Computed values

monoclinic Sr3Al2Bi4 intermetallic (C2/c) by r2SCAN+rVV10 → bulk over shear modulus 1.77, longitudinal sound speed 3.14 km/s, transverse sound speed 1.78 km/s, mean sound speed 1.98 km/s, Debye temperature 182 K, minimum lattice thermal conductivity 0.35 W/(m K)
monoclinic thallium chromium sulfide TlCr5S8 (C2/m) by r2SCAN → bulk over shear modulus 1.64, longitudinal sound speed 4.99 km/s, transverse sound speed 2.90 km/s, mean sound speed 3.22 km/s, Debye temperature 362 K, minimum lattice thermal conductivity 0.86 W/(m K)